Calculated properties

crystal & symmetry & method & average volume per atom [Å³/atom] \\
\hline
Sc₅N₃P₂ & R-3m & LDA & 13 \\
Ag₉CuIn₂Sn₄ & Cm & LAK & 22 \\